polar orthorhombic ZrO<sub>2</sub> (space group Pca2_1) with 3.12% of the cations replaced by Y and 1.56% of the anions replaced by Cl, stress-free, one quasi-random Zr31YO63Cl cell / r2SCAN+rVV10 / mean Bader charge of Y: 2.26 e / mean Bader charge of Zr: 2.68 e / mean Bader charge of O: -1.35 e / mean Bader charge of Cl: -0.69 e